DFT results

PET-OMat-S (machine-learned potential) gives PtNiRu₂ (C2/m) an arithmetic mean of the Voigt and Reuss shear moduli of 122.0 GPa, a Young's modulus (Voigt–Reuss–Hill average) of 316.8 GPa, a VRH Poisson's ratio of 0.298, a longitudinal acoustic velocity (polycrystalline average) of 5.512 km/s, a transverse wave speed cT in a polycrystalline solid of 2.957 km/s and a θD from elastic constants of 412.2 K.

PET-OMat-S (machine-learned potential) predicts that Li₃Nb₂Ir₃B (R3m) has an arithmetic mean of the Voigt and Reuss shear moduli of 51.81 GPa, a Young's modulus (Voigt–Reuss–Hill average) of 141.4 GPa, a C11 of 299.3 GPa, a C12 of 119.3 GPa, a C13 of 117.4 GPa and a C33 of 267.6 GPa.

DFT (PBE) predicts that zinc-blende Si₀.₅Ge₀.₅ has an arithmetic mean of the Voigt and Reuss shear moduli of 55.12 GPa, a Young's modulus (Voigt–Reuss–Hill average) of 132.5 GPa, an E − E(Pmma) of 11.14 meV atom⁻¹, a VRH Poisson's ratio of 0.202 and a HV (empirical estimate) of 8.322 GPa.

PET-MAD-S 1.6 (machine-learned potential) predicts that InGaSe₃ (P6₃/mmc) has an arithmetic mean of the Voigt and Reuss shear moduli of 17.95 GPa, a Young's modulus (Voigt–Reuss–Hill average) of 49.15 GPa, a C11 of 85.30 GPa, a C12 of 70.05 GPa, a C13 of 36.18 GPa and a C33 of 108.8 GPa.